Simulation summary

Q: What does r2SCAN give for Cs2LuF5 (Cm)?
A: The average volume per atom is 21 Å³ per atom.

Task: estimate the r2SCAN result for monoclinic Pr₄Sc₃Rh₅O₁₈ (P2₁, #4).
Answer: average volume per atom 12 Å³ per atom

Task: estimate the r2SCAN+rVV10 result for monoclinic FeIn₂GaTe₄ (C2, #5).
Answer: average volume per atom 30 Å³ per atom

Task: estimate the r2SCAN result for Pd3IrTe4 (P-3m1).
Answer: average volume per atom 21 Å³ per atom

Q: What does r2SCAN give for LaPd2As2 (I4/mmm)?
A: The average volume per atom is 20 Å³ per atom.

Task: estimate the r2SCAN+rVV10 result for rhombohedral In₂Sb₂Te₃Se₂ (R3̄m, #166).
Answer: average volume per atom 32 Å³ per atom

Task: estimate the r2SCAN+rVV10 result for tetragonal KF₃ (I4/mcm, #140).
Answer: average volume per atom 15 Å³ per atom

Q: What does r2SCAN give for cubic LiMgAs (F4̄3m, #216)?
A: The average volume per atom is 20 Å³ per atom.

Q: What does r2SCAN+D4 give for monoclinic Bi(OH)S (P2₁, #4)?
A: The average volume per atom is 16 Å³ per atom.

Q: What does r2SCAN give for monoclinic LiAsP₂O₇ (P2₁, #4)?
A: The average volume per atom is 13 Å³ per atom.

Q: What does r2SCAN give for Ca2Pd2Au (Immm)?
A: The average volume per atom is 22 Å³ per atom.

Task: estimate the r2SCAN+rVV10 result for orthorhombic PbCeThO₆ (Imm2, #44).
Answer: average volume per atom 14 Å³ per atom